Computed values

melt-quenched amorphous InGaZnO4 (quench rate 3 K/ps), O atom (bonded to 3 In and 1 Ga; 3.59 Å from the defect) at interstitial H (charge +1; as a hydroxyl; nearest metals Zn at 2.4 Å, In at 2.7 Å, Zn at 2.9 Å, Ga at 3.0 Å and Zn at 3.0 Å); HSE06 on r2SCAN geometries (remark: such values missed their lab check; a learned potential made the glass; includes a lasting rearrangement of the glass); C_Q (e²qQ/h) of ¹⁷O -2.07 MHz